Task: estimate the r2SCAN and HSE06 result for AuSiF$_{6}$ [P$\bar{1}$].
Answer: frequency ω of the strongest infrared-active mode 595 cm⁻¹, integrated intensity of the strongest infrared absorption band 997 km/mol, sum of IR intensities 3105 km/mol and highest polar LO phonon frequency 923 cm⁻¹

Task: estimate the DFT (r2SCAN) result for tetragonal LaOF [P4/nmm].
Answer: frequency ω of the strongest infrared-active mode 285 cm⁻¹, integrated intensity of the strongest infrared absorption band 1173 km/mol, sum of IR intensities 1855 km/mol and highest polar LO phonon frequency 544 cm⁻¹

Q: What does r2SCAN+rVV10 and r2SCAN give for CdNaSb [Pnma]?
A: The frequency ω of the strongest infrared-active mode is 126 cm⁻¹, the integrated intensity of the strongest infrared absorption band is 165 km/mol, the sum of IR intensities is 621 km/mol and the highest polar LO phonon frequency is 170 cm⁻¹.

Q: What does DFT (r2SCAN) give for Pb$_{3}$P$_{2}$O$_{8}$ [C2/c]?
A: The frequency ω of the strongest infrared-active mode is 950 cm⁻¹, the integrated intensity of the strongest infrared absorption band is 2212 km/mol, the sum of IR intensities is 10295 km/mol and the highest polar LO phonon frequency is 1100 cm⁻¹.

Task: estimate the DFT (r2SCAN) result for HfBa$_{6}$O$_{8}$ [Fm$\bar{3}$m].
Answer: frequency ω of the strongest infrared-active mode 254 cm⁻¹, integrated intensity of the strongest infrared absorption band 4573 km/mol, sum of IR intensities 11315 km/mol and highest polar LO phonon frequency 460 cm⁻¹

Task: estimate the r2SCAN and HSE06 result for CaRuO4 [I41/amd].
Answer: frequency ω of the strongest infrared-active mode 775 cm⁻¹, integrated intensity of the strongest infrared absorption band 1560 km/mol, sum of IR intensities 3656 km/mol and highest polar LO phonon frequency 884 cm⁻¹

Q: What does DFT (r2SCAN) give for Bi$_{5}$Y$_{3}$O$_{12}$ [I$\bar{4}$3m]?
A: The frequency ω of the strongest infrared-active mode is 413 cm⁻¹, the integrated intensity of the strongest infrared absorption band is 6348 km/mol, the sum of IR intensities is 18121 km/mol and the highest polar LO phonon frequency is 654 cm⁻¹.

Q: What does DFT (r2SCAN) give for PtSnSe [Pca21]?
A: The frequency ω of the strongest infrared-active mode is 157 cm⁻¹, the integrated intensity of the strongest infrared absorption band is 106 km/mol, the sum of IR intensities is 557 km/mol and the highest polar LO phonon frequency is 218 cm⁻¹.

Q: What does DFT (r2SCAN) give for ZnCa$_{2}$AsP [Cmc2$_{1}$]?
A: The frequency ω of the strongest infrared-active mode is 280 cm⁻¹, the integrated intensity of the strongest infrared absorption band is 471 km/mol, the sum of IR intensities is 2201 km/mol and the highest polar LO phonon frequency is 331 cm⁻¹.

Task: estimate the r2SCAN+rVV10 and r2SCAN result for Ga$_{2}$Ca$_{2}$Se$_{2}$S$_{3}$ [P$\bar{3}$m1].
Answer: frequency ω of the strongest infrared-active mode 249 cm⁻¹, integrated intensity of the strongest infrared absorption band 1113 km/mol, sum of IR intensities 2941 km/mol and highest polar LO phonon frequency 467 cm⁻¹

Task: estimate the DFT (r2SCAN) result for α-Zr$_{2}$O$_{9}$P$_{2}$.
Answer: frequency ω of the strongest infrared-active mode 1019 cm⁻¹, integrated intensity of the strongest infrared absorption band 2217 km/mol, sum of IR intensities 15359 km/mol and highest polar LO phonon frequency 1255 cm⁻¹

Q: What does r2SCAN+U and HSE06 give for Ni$_{7}$Ba$_{6}$F$_{26}$ [Immm]?
A: The frequency ω of the strongest infrared-active mode is 423 cm⁻¹, the integrated intensity of the strongest infrared absorption band is 1110 km/mol, the sum of IR intensities is 8373 km/mol and the highest polar LO phonon frequency is 512 cm⁻¹.

Task: estimate the DFT (r2SCAN) result for arsenopyrite-type RuSbTe [P2$_{1}$/c].
Answer: frequency ω of the strongest infrared-active mode 212 cm⁻¹, integrated intensity of the strongest infrared absorption band 568 km/mol, sum of IR intensities 1661 km/mol and highest polar LO phonon frequency 274 cm⁻¹

Q: What does DFT (r2SCAN) give for Y2Be2SiO7 [P-421m]?
A: The frequency ω of the strongest infrared-active mode is 975 cm⁻¹, the integrated intensity of the strongest infrared absorption band is 1379 km/mol, the sum of IR intensities is 9758 km/mol and the highest polar LO phonon frequency is 1101 cm⁻¹.

Q: What does DFT (r2SCAN) give for YAs$_{3}$O$_{9}$ [Cc]?
A: The frequency ω of the strongest infrared-active mode is 849 cm⁻¹, the integrated intensity of the strongest infrared absorption band is 1005 km/mol, the sum of IR intensities is 8454 km/mol and the highest polar LO phonon frequency is 1022 cm⁻¹.

Task: estimate the r2SCAN+U result for 2H-barium nickelate.
Answer: frequency ω of the strongest infrared-active mode 488 cm⁻¹, integrated intensity of the strongest infrared absorption band 1506 km/mol, sum of IR intensities 2707 km/mol and highest polar LO phonon frequency 668 cm⁻¹

Task: estimate the r2SCAN+U and HSE06 result for 12R-CrNaCs$_{2}$F$_{6}$.
Answer: frequency ω of the strongest infrared-active mode 495 cm⁻¹, integrated intensity of the strongest infrared absorption band 853 km/mol, sum of IR intensities 2023 km/mol and highest polar LO phonon frequency 572 cm⁻¹

Q: What does DFT (r2SCAN) give for ZnMg$_{2}$O$_{3}$ [Cmc2$_{1}$]?
A: The frequency ω of the strongest infrared-active mode is 422 cm⁻¹, the integrated intensity of the strongest infrared absorption band is 670 km/mol, the sum of IR intensities is 3014 km/mol and the highest polar LO phonon frequency is 692 cm⁻¹.

Task: estimate the DFT (r2SCAN) result for Al$_{3}$MgLiH$_{12}$ [P2$_{1}$/c].
Answer: frequency ω of the strongest infrared-active mode 654 cm⁻¹, integrated intensity of the strongest infrared absorption band 1912 km/mol, sum of IR intensities 20494 km/mol and highest polar LO phonon frequency 2024 cm⁻¹

Task: estimate the r2SCAN+rVV10 and r2SCAN result for In$_{2}$ZnSeS$_{3}$ [P1].
Answer: frequency ω of the strongest infrared-active mode 286 cm⁻¹, integrated intensity of the strongest infrared absorption band 507 km/mol, sum of IR intensities 1904 km/mol and highest polar LO phonon frequency 347 cm⁻¹

Task: estimate the DFT (r2SCAN) result for Na2CrO4 [Cmcm].
Answer: frequency ω of the strongest infrared-active mode 935 cm⁻¹, integrated intensity of the strongest infrared absorption band 753 km/mol, sum of IR intensities 2601 km/mol and highest polar LO phonon frequency 1012 cm⁻¹

Q: What does r2SCAN+rVV10 and r2SCAN give for Rb$_{2}$SeCl$_{6}$ [Fm$\bar{3}$m]?
A: The frequency ω of the strongest infrared-active mode is 268 cm⁻¹, the integrated intensity of the strongest infrared absorption band is 1559 km/mol, the sum of IR intensities is 1729 km/mol and the highest polar LO phonon frequency is 321 cm⁻¹.

Q: What does DFT (r2SCAN) give for orthorhombic KSCN?
A: The frequency ω of the strongest infrared-active mode is 2074 cm⁻¹, the integrated intensity of the strongest infrared absorption band is 526 km/mol, the sum of IR intensities is 1208 km/mol and the highest polar LO phonon frequency is 2099 cm⁻¹.

Task: estimate the DFT (r2SCAN) result for Zr$_{3}$N$_{4}$ [Fd$\bar{3}$m].
Answer: frequency ω of the strongest infrared-active mode 469 cm⁻¹, integrated intensity of the strongest infrared absorption band 7136 km/mol, sum of IR intensities 19042 km/mol and highest polar LO phonon frequency 710 cm⁻¹

Task: estimate the r2SCAN+rVV10 and r2SCAN result for BaSr2Te3 [P-3m1].
Answer: frequency ω of the strongest infrared-active mode 116 cm⁻¹, integrated intensity of the strongest infrared absorption band 550 km/mol, sum of IR intensities 913 km/mol and highest polar LO phonon frequency 160 cm⁻¹

Task: estimate the DFT (r2SCAN) result for SnIn$_{2}$SrO$_{6}$ [R$\bar{3}$].
Answer: frequency ω of the strongest infrared-active mode 411 cm⁻¹, integrated intensity of the strongest infrared absorption band 3076 km/mol, sum of IR intensities 5721 km/mol and highest polar LO phonon frequency 595 cm⁻¹

Q: What does r2SCAN+U and HSE06 give for V$_{3}$MgO$_{6}$ [P1]?
A: The frequency ω of the strongest infrared-active mode is 480 cm⁻¹, the integrated intensity of the strongest infrared absorption band is 1168 km/mol, the sum of IR intensities is 9076 km/mol and the highest polar LO phonon frequency is 776 cm⁻¹.

Task: estimate the r2SCAN+rVV10 and r2SCAN result for SnCdTl$_{2}$Te$_{4}$ [I$\bar{4}$2m].
Answer: frequency ω of the strongest infrared-active mode 133 cm⁻¹, integrated intensity of the strongest infrared absorption band 380 km/mol, sum of IR intensities 1172 km/mol and highest polar LO phonon frequency 194 cm⁻¹

Task: estimate the r2SCAN+U and HSE06 result for BaNi(SeO4)2 [R-3].
Answer: frequency ω of the strongest infrared-active mode 849 cm⁻¹, integrated intensity of the strongest infrared absorption band 1971 km/mol, sum of IR intensities 4994 km/mol and highest polar LO phonon frequency 910 cm⁻¹

Task: estimate the r2SCAN+rVV10 and r2SCAN result for LaTeCl [P4/nmm].
Answer: frequency ω of the strongest infrared-active mode 143 cm⁻¹, integrated intensity of the strongest infrared absorption band 321 km/mol, sum of IR intensities 792 km/mol and highest polar LO phonon frequency 247 cm⁻¹

Q: What does r2SCAN+rVV10 and r2SCAN give for AlSiTe$_{3}$ [P$\bar{3}$1m]?
A: The frequency ω of the strongest infrared-active mode is 203 cm⁻¹, the integrated intensity of the strongest infrared absorption band is 1147 km/mol, the sum of IR intensities is 1604 km/mol and the highest polar LO phonon frequency is 375 cm⁻¹.

Q: What does r2SCAN and HSE06 give for RuAlF$_{6}$ [R$\bar{3}$]?
A: The frequency ω of the strongest infrared-active mode is 579 cm⁻¹, the integrated intensity of the strongest infrared absorption band is 1433 km/mol, the sum of IR intensities is 3108 km/mol and the highest polar LO phonon frequency is 745 cm⁻¹.